Simulation summary

Compound  Symmetry  System  Method  Remark  Result
Pd3In  Pm-3m  Mo substituting for In, 1 in 8  MACE-MPA-0 (machine-learned potential)  -  energy of substitution 0.94 eV
InGa2Te3  Cm  sheet, 2 layers  rVV10  -  ionization potential (IP) 5.08 eV
Pb3SnSe4  C2/m  (010) surface, 10.7 Å film  HSE06  -  calculated E<sub>gap</sub> 0.24 eV
Bi1 O6 Ra1 Sb1  C2, No. 5  -  PBEsol  doubtful  m<sub>h</sub>* (harmonic average over directions) 2.685 m_0
As2 Ba1 P1  C2/m, No. 12  sulfur substitutional on phosphorus, 1/8 substitution  PBEsol  -  energy of substitution 0.60 eV
Hf2 Se10 Sn2 Zr1  P-3m1, No. 164  -  r²SCAN+D3(BJ)  -  a-axis lattice constant 3.786 Å; cell parameter along the c axis 31.09 Å
NbS3-I  P-1  Ge substituting for S (site 4 of 6), 1 in 24  r²SCAN+rVV10  -  a-axis lattice constant 5.013 Å; unit-cell parameter b 6.703 Å; cell parameter along the c axis 9.228 Å; average distance from the dopant site to its 4 nearest neighbors 2.711 Å; relative change in volume per atom 0.068 %
SnGe3Si10  R3m  C substituting for Si (site 7 of 10), 1 in 30  r²SCAN  -  a-axis lattice constant 3.891 Å; cell parameter along the c axis 67.15 Å; average distance from the dopant site to its 4 nearest neighbors 2.031 Å; relative change in volume per atom -2.752 %
Al1 Rb1 S2  Ama2, No. 40  (110) surface, thickness t = 7.8 Å  PBEsol  -  ionization potential (IP) 5.37 eV
Pt2 Y3 Zn9  C2/m, No. 12  neutral zinc vacancy (8-fold site), 28 atoms per supercell  HSE06  -  average DOS within approximately ±0.4 eV of the Fermi level 0.401 states/eV per atom
Ir1 Ru5 Ti6  Immm, No. 71  -  r²SCAN  -  a-axis lattice constant 4.344 Å; unit-cell parameter b 6.136 Å; cell parameter along the c axis 13.02 Å; D<sub>calc</sub> 9.425 g/cc; mean nearest-neighbour distance 2.647 Å; shortest nearest-neighbor distance 2.644 Å
Cr1 Mn1 Ru1 Sb1  F-43m, No. 216  (110) surface, thickness t = 8.6 Å  r²SCAN  -  magnetic moment per atom 2.00 μB per atom